Computed values

At the r²SCAN+rVV10 level, calcium copper nickel arsenide (Ca3Cu2Ni2As4) [#164] shows a DOS within ~0.4 eV of EF of 0.366 states/eV per atom.

According to vdW-DF2, N_C in Ti2CSb [#166] (1 in 7) has a DOS within ~0.4 eV of EF of 0.839 states/eV per atom.

According to DFT (r2SCAN), Zr_Al⁰ in intermetallic Zr3PdCu2Al3 [#157] (27-atom cell) has a DOS within ~0.4 eV of EF of 0.555 states/eV per atom.

According to DFT (r2SCAN), Hf6C3N2O [#12] has a DOS within ~0.4 eV of EF of 0.224 states/eV per atom.

At the DFT (PBEsol) level, N_i⁰ in intermetallic SrCu3 [#12] (36-atom cell) shows a DOS within ~0.4 eV of EF of 0.428 states/eV per atom.

According to hybrid DFT (HSE06), NbNiPt [Pmmn] has a DOS within ~0.4 eV of EF of 0.461 states/eV per atom.

At the HISS level, Hf substituting for W (site 1 of 2) in Ta2W2Mo3P7 [P3m1] (1 in 8) shows a DOS within ~0.4 eV of EF of 0.251 states/eV per atom.

According to hybrid DFT (HSE06), Ca_Ag⁰ in intermetallic Ca2Ag [#62] (24-atom cell) has a DOS within ~0.4 eV of EF of 0.696 states/eV per atom.

According to WC, CaAg2GeSi [I4mm] has a DOS within ~0.4 eV of EF of 0.317 states/eV per atom.

According to HSE06+D3(BJ), I_Te in zirconium telluride (Zr3Te2) [#139] (1 in 10) has a DOS within ~0.4 eV of EF of 0.409 states/eV per atom.

According to MS-B86bl, intermetallic Nb3Ru7Ir2 [#115] has a DOS within ~0.4 eV of EF of 0.954 states/eV per atom.

According to r²SCAN+SOC, V_Ir⁰ in intermetallic MgIrAgIn [#216] (32-atom cell) has a DOS within ~0.4 eV of EF of 0.355 states/eV per atom.

According to HSEsol, intermetallic HfAl2Ga [#22] has a DOS within ~0.4 eV of EF of 0.248 states/eV per atom.

At the hybrid DFT (HSE06) level, V_Co⁰ in intermetallic Cr2Co [#139] (27-atom cell) shows a DOS within ~0.4 eV of EF of 0.560 states/eV per atom.

At the hybrid DFT (HSE06) level, V_Ga⁰ (9-fold site) in intermetallic La2AgGa2 [#12] (30-atom cell) shows a DOS within ~0.4 eV of EF of 0.617 states/eV per atom.

According to N12, VKHFCl2 [#47] has a DOS within ~0.4 eV of EF of 0.446 states/eV per atom, a DOS spin polarization near EF of 99.97 % and a highest spin magnetic moment among all atomic sites of 1.827 μ_B.

According to DFT (r2SCAN), intermetallic La2Au3Ga5 [#115] has a DOS within ~0.4 eV of EF of 0.436 states/eV per atom.

At the DFT (LDA) level, V_Re⁰ in cobalt rhenium oxide (CoRe2O8) [#147] (33-atom cell) shows a DOS within ~0.4 eV of EF of 0.302 states/eV per atom, a DOS spin polarization near EF of -90.29 %, a total spin magnetic moment of the cell of 9.984 μ_B and a highest spin magnetic moment among all atomic sites of 2.590 μ_B.

According to revTPSS, V_Ru⁰ in niobium molybdenum ruthenium nitride (NbMo2RuN4) [#156] (32-atom cell) has a DOS within ~0.4 eV of EF of 0.397 states/eV per atom.

At the r²SCAN+D3(BJ)-ATM level, Zr_La in intermetallic LaYPt2 [#38] (1 in 6) shows a DOS within ~0.4 eV of EF of 0.655 states/eV per atom.

According to DFT (r2SCAN), Ru_Fe in spinel manganous ferrite (1 in 8) (remark: doubtful) has a DOS within ~0.4 eV of EF of 0.353 states/eV per atom, a DOS spin polarization near EF of -36.87 %, a total spin magnetic moment of the cell of 51.83 μ_B and a highest spin magnetic moment among all atomic sites of 4.203 μ_B.

At the BEEF-vdW level, Ni_Fe (site 1 of 3) in intermetallic Fe7Co [#139] (1 in 28) shows a DOS within ~0.4 eV of EF of 0.795 states/eV per atom, a DOS spin polarization near EF of 1.75 %, a total spin magnetic moment of the cell of 73.33 μ_B and a highest spin magnetic moment among all atomic sites of 2.538 μ_B.

According to BEEF-vdW, intermetallic PtAg3 [#221] has a DOS within ~0.4 eV of EF of 0.312 states/eV per atom.

At the DFT (PBEsol) level, a neutral Ti-on-Nb antisite in TiNbMo6 [Amm2] (32-atom cell) shows a DOS within ~0.4 eV of EF of 0.663 states/eV per atom.

At the r²SCAN+SOC level, V2P [Pnma] shows a DOS within ~0.4 eV of EF of 0.749 states/eV per atom.

At the DFT (PBEsol) level, V_Pt⁰ (next to 5 Cu, 1 Ni and 6 Pt) in intermetallic Pt3NiCu4 [#38] (32-atom cell) shows a DOS within ~0.4 eV of EF of 0.968 states/eV per atom, a DOS spin polarization near EF of -5.12 %, a total spin magnetic moment of the cell of 0.726 μ_B and a highest spin magnetic moment among all atomic sites of 0.224 μ_B.

At the DFT (PBEsol) level, wolframite-type ferrous molybdate [#13] shows a DOS within ~0.4 eV of EF of 0.502 states/eV per atom, a DOS spin polarization near EF of -96.38 % and a highest spin magnetic moment among all atomic sites of 3.442 μ_B.

At the r²SCAN+rVV10 level, V_Al⁰ (14-fold site) in intermetallic CaNi4Al8 [#12] (26-atom cell) shows a DOS within ~0.4 eV of EF of 0.354 states/eV per atom.

At the hybrid DFT (HSE06) level, Hf_Sc (14-fold site) in intermetallic Sc3Rh4Zn [#166] (1 in 12) shows a DOS within ~0.4 eV of EF of 0.222 states/eV per atom.

According to hybrid DFT (HSE06), Cd substituting for Zr (6-fold site) in Zr3AlC2 MAX phase [P63/mmc] (1 in 18) has a DOS within ~0.4 eV of EF of 0.236 states/eV per atom.

According to hybrid DFT (HSE06), Rh_Pd⁰ in intermetallic RhPd2In4 [#139] (28-atom cell) has a DOS within ~0.4 eV of EF of 0.378 states/eV per atom.

According to DFT (PBEsol), intermetallic Ba2AgZn3Sn4 [#115] has a DOS within ~0.4 eV of EF of 0.322 states/eV per atom.